{"formula": "o-Ni4B3", "xc": "DFT-r2SCAN", "shear modulus [GPa]": 119, "elastic modulus (E) [GPa]": 313}
{"formula": "SrCuP", "sg": "P63/mmc", "xc": "r²SCAN+rVV10", "shear modulus [GPa]": 54, "elastic modulus (E) [GPa]": 130}
{"formula": "monoclinic LiCuMgSiS4", "sg": "P21", "xc": "DFT-r2SCAN", "shear modulus [GPa]": 25, "elastic modulus (E) [GPa]": 67}
{"formula": "orthorhombic Co4Sn7Ge", "sg": "Amm2", "xc": "DFT-r2SCAN", "shear modulus [GPa]": 63, "elastic modulus (E) [GPa]": 158}